Computed values

1. In6GaAlN8 (Cm), point defect V_{N}⁰ (site 3 of 8), 32 atoms per supercell, pure elements as reference: HSE06 (remark: doubtful: it includes the strain energy of another functional's geometry) energy of formation 3.11 eV
2. Au2Cu4Sn5Bi (P3m1), point defect V_{Sn}⁰ (site 3 of 5), 36 atoms per supercell, pure elements as reference: PET-MAD-S 1.6 (machine-learned potential) energy of formation 1.27 eV
3. Zr2Nb2WC5 (Cm), neutral C vacancy (site 2 of 5), 30-atom cell, from the pure elements: LDA (remark: doubtful: it includes the strain energy of another functional's geometry) energy of formation 0.09 eV
4. CaRuO4 (I41), point defect O_{i}⁰, 24 atoms per supercell, pure elements as reference: PBEsol energy of formation 0.09 eV
5. TaSn3S6Se2, point defect V_{S}⁰ (site 3 of 6) in a sheet, 36 atoms per supercell, pure elements as reference: r²SCAN energy of formation 1.91 eV
6. CaMg5Sc4 (P4/mmm), point defect Ca_{Mg}⁰ (site 3 of 3), 40 atoms per supercell, pure elements as reference: HSE06 (remark: doubtful: it includes the strain energy of another functional's geometry) energy of formation 1.24 eV
7. SrGe2As2, point defect V_{Sr}⁰ in a sheet, 35 atoms per supercell, pure elements as reference: revTPSS (remark: doubtful: it includes the strain energy of another functional's geometry) energy of formation 2.99 eV
8. AgCu3V4O12 (Im-3), neutral vanadium antisite on the Cu site, 40 atoms per supercell, pure elements as reference: HSE06 (remark: doubtful: it includes the strain energy of another functional's geometry) energy of formation -10.41 eV